DFT results

MFM capacitor at V = 0 (film: Pca21 Hf₀.₅Zr₀.₅O₂ (111), both electrodes: WN (0001) with W termination), 6 cation planes thick, ordered alloy, NiAs-type WN strained to fit the film, abrupt single-domain model, polarization counted from cubic fluorite, at the interface that the polarization points toward; r2SCAN+rVV10 (remark: not checked against measurements); N_contacts/A for Zr(film)–W(electrode) 17.7 per nm²; shortest Zr(film)–W(electrode) distance 3.07 Å; average Zr(film)–W(electrode) bond length 3.45 Å
bare Ru(0001), C atom (in C4CrO4; bonded to O and Cr; one of 2 alike) of reacted Cr(CO)6 (split into C4CrO4 (on Ru) and 2 × CO (on Ru)), coverage 0.99 per nm²; RPBE ΔSCF on r2SCAN+rVV10 geometries (remark: not checked against measurements; other products may be lower); C 1s BE shift (adsorbate-free surface WF added, ref. C bound to O and Cr in Cr(CO)₆ gas) -3.19 eV
gas-phase ion-pair formation e⁻ + pyrimidine → C4H3N2⁺ (SMILES [c]1cncnc1) + H⁻ + e⁻; PBE0-D3(BJ)//ωB97X-D3(BJ) (remark: not checked against measurements); 0 K thermochemical threshold energy 13.11 eV
single Cr atom adsorbed on monolayer MoS₂; r2SCAN+rVV10; nearest-neighbor S distance at the saddle point of the minimum-barrier hop 2.43 Å; height h at the TS of the most favorable hop, above the top atom of the clean surface 1.84 Å; Bader charge at the saddle point for the most favorable hop 0.62 e; adatom spin moment magnitude (Hirshfeld) at the lowest-barrier hopping saddle point 4.90 μ_B
freestanding ZrO₂ membrane with (110) faces and 8 cation layers, derived from the monoclinic P21/c polymorph, with 3 NH3 taken up on each face per 39 Å² cell; r2SCAN+rVV10 (remark: not checked against measurements); mean net Bader charge of surface O coordinated to 3 metal atoms -1.32 e; average bond length d_avg between surface OH and its 1 coordinating cation 2.06 Å; average q_Bader of surface OH bound to 1 cation -0.72 e
a-TiO₂ (4.1 OH/nm²), tetrakis(dimethylamido)titanium adsorbed on a full inhibitor layer of bis(dimethylamino)dimethylsilane (bound by SiMe2(NMe2)2 + H* → SiC4H12N* + C2H7N; 2.0 per nm²), less one molecule per cell,, 1.46 nm² cell; r2SCAN+rVV10 (remark: one patch of a glass that a learned potential made); minimum N(molecule)–H(surface) distance 2.23 Å; minimum Ti(molecule)–O(surface) distance 2.14 Å; minimum N(molecule)–Ti(surface) distance 2.17 Å; height of the precursor Ti atom above the topmost heavy atom of the undisturbed layer -0.7 Å; sum of the Bader net atomic charges over the adsorbed molecule 0.21 e
hydrogen interstitial (H_i) in a-In-Ga-Zn-O with In:Ga:Zn = 1:4:1, 174-atom sample no. 3; HISS + transition-state theory with r2SCAN prefactors (remark: a learned potential made the glass; the activation energy is too high, to judge by measurements); activation energy of diffusion for the defect in the +1 charge state, 100–400 °C 1.38 eV; log10 D0 (cm²/s), q = +1, 100–400 °C -1.5
β-Si3N4 (space group P63/m), P on Si's site next to interstitial O, charge 0, spin 1/2, about Cs symmetry, nucleus: N with 3 Si at 1.73 Å, 2.8 Å from the atom with the most spin, mean of 2 alike; r2SCAN on HSE06 geometries; quadrupolar coupling constant CQ for nitrogen-14 -2.24 MHz; spin-up minus spin-down electron count in the atom's Voronoi cell 0.018 electrons
dissociation of adsorbed O₂ into 2 O adatoms on the Al-terminated Al₃Ta(110) surface; optB88-vdW//rev-vdW-DF2 (remark: the same calculation in rev-vdW-DF2 missed its lab check; it probably has a faster way to split; no saddle, as the path falls straight to the products; a reactant or product has no intact minimum); barrier along the proposed path, relative to the gas-phase reactant -3.04 eV
4H-silicon carbide, interstitial Ti, net spin 3 μB at charge +1 and 2 μB at charge 0; HSE06 (remark: the spin is unsure; from an extrapolated curve; such barriers missed their lab check, and real ones can be far lower); classical e⁻ capture barrier (CCD curve crossing, q_initial = +1) 0.01 eV
amorphous In-Ga-Zn oxide (In:Ga:Zn = 1:1:2), O atom (bonded to 1 Ga and 3 Zn; 2.61 Å from the defect) at interstitial H (charge -1; as H on metal; nearest metals Ga at 1.6 Å, Zn at 1.9 Å, Zn at 2.3 Å, In at 3.0 Å and Zn at 3.2 Å); r2SCAN (remark: such values missed their lab check; a learned potential made the glass; usually not the lowest form at this charge; includes a lasting rearrangement of the glass); oxygen-17 quadrupolar coupling C_Q -4.32 MHz; asymmetry parameter η of the electric field gradient tensor 0.20
aqueous conversion of [Ru(C4H5NO4)(H2O)3]⁺ (octahedral, doublet, ligand bound by 1 amine N and 2 carboxyl O) to [Ru(C4H6NO4)(OH)(H2O)3]⁺ (octahedral, doublet, ligand bound by 1 amine N and 1 carboxyl O, protonated at carboxyl O), balanced by liquid water; ligand, in any protonation state: L-aspartate; LC-ωPBE-D3(BJ)/SMD//B3LYP-D4 with no outer waters (remark: not checked against measurements); Gibbs energy change under standard-state conditions at 25 °C 31.7 kJ mol⁻¹